| formula | space group | case | method | remark | result |
|---|---|---|---|---|---|
| β-Si3N4(0001) surface with 6.0 NH2 and 6.0 NH groups per nm² | - | C atom (in C6H16HfN2; bonded to 3 H and C; one of 2 alike) of the adsorbed product of the step N-H* + N-Hf(NEtMe)3* → (N)2Hf(NEtMe)2* + HNEtMe (earlier: Hf(NEtMe)4 binds at N-H and loses NEtMe as HNEtMe), coverage = 0.67/nm2 | r²SCAN ΔSCF on r²SCAN+rVV10 geometries | not checked against measurements; the product may have lower forms | carbon 1s core-electron binding energy shift (ΔCEBE) from the C site with 3 H and one C as bonded neighbours in an isolated TEMAH molecule -1.21 eV; initial-state part of the C 1s shift (relative to C bonded to 3 H and C in gaseous Hf(NEtMe)4) -0.40 eV; final-state (screening) part of the C 1s shift (relative to C bonded to 3 H and C in gaseous Hf(NEtMe)4) -0.81 eV |
| elemental rhodium | Fm-3m | free-standing 1.21 nm thick (110) film, 9 atomic layers thick, top surface covered by an ordered chlorine overlayer at 9.8 atoms nm⁻², T = 300 K, current ∥ [001] | PBEsol on rescaled r²SCAN geometries | not checked against measurements; functionals differ widely on its moments; the adsorbed atoms are so close that they probably repel and overlap | ballistic conductance per unit width G/W 20.1 G₀/nm; specific ballistic conductance G_b/A 1.29 ×10¹⁵ S/m²; conductance per unit cross section relative to bulk in the ballistic limit 0.540; bulk-normalized conductivity (CRTA, same τ as bulk) 0.271; G_bal/G_bal,clean along the same crystal direction 0.799 |